First-principles data

[LAK] FeTaO4 [P2_1/c] (remark: not the ground state): magnetic moment = 0.83 μB/atom
[MACE-MPA-0 (machine-learned potential)] HfSiN2O [Cm]: formation energy = -1.88 eV/atom
[HSE06@PBE] BaCaHf2O6 [P4/mmm]: calculated smallest direct gap = 5.733 eV
[PBEsol] CSi7 [P3m1], at 6 GPa: change in volume = -5.315 %
[TPSS] Al8As7Sb [Pm]: calculated smallest direct gap = 1.424 eV
[HSE06@PBE] RbKMg2F6 [P4/mmm], -0.8% (001) biaxial strain: calculated band gap = 9.64 eV
[optB88-vdW] TaS2, sheet: density of states within about 0.2 eV of the Fermi level = 0.523 states/eV per atom, mean in-plane Young's modulus of the sheet = 94.90 N/m
[MACE-MPA-0 (machine-learned potential)] CaAl2HfO6 [R32] (remark: without LO-TO splitting): highest zone-center phonon = 777 cm-1
[PBE] BaSrNbZrO6 [Pmmm]: density of states within about 0.2 eV of the Fermi level = 0.238 states/eV per atom
[PET-OMAD-S (machine-learned potential)] orthorhombic MgSiN2: volume = 10.7 Å³/atom
[PBE] MgCu2Se2 [P-4m2], -0.5% uniaxial deformation along [100]: energy relative to the unstrained cell = 0.105 meV/atom, uniaxial stress, positive in tension = -0.291 GPa
[r2SCAN] Cd2TiSnO6 [R3], +1.6% biaxial strain in the (0001) plane (remark: doubtful): energy relative to the unstrained cell = 6.272 meV/atom